Computed values

Formula  Space group  Method  ΔEf [eV per atom]
hexagonal LiSr₂AgSb₂  P6̄m2, hexagonal  r2SCAN+D4  -0.99
tetragonal PbSi₆C₇  I4̄m2, tetragonal  PET-OMAD-S (machine-learned potential)  0.06
tetragonal TiRuAl₅  P4/mmm, tetragonal  DFT (PBEsol)  -0.44
hexagonal NaGeN  P6₃mc, hexagonal  HSE06 hybrid DFT  -0.16
Ca4LaYSe6  C2/m  HSE06 hybrid DFT  -2.14
tetragonal Cs₃RbPd₂H₈  P4̄, tetragonal  MACE-MPA-0 (machine-learned potential)  -0.35
cubic K₆OTe₂  Fm3̄m, cubic  DFT-LDA  -1.13
monoclinic HfSn₃S₈  P2, monoclinic  r2SCAN meta-GGA  -0.68
InAt3  C2/m  DFT-LDA  -0.55
orthorhombic Ga₃AlPAs₃  Pmm2, orthorhombic  PET-MAD-S 1.6 (machine-learned potential)  -0.51
tetragonal Ag₂CdGeS₄  I4̄, tetragonal  r2SCAN meta-GGA  -0.46
tetragonal Y₂MoNbSi₂  P4̄m2, tetragonal  r2SCAN+D3(BJ)-ATM  -0.69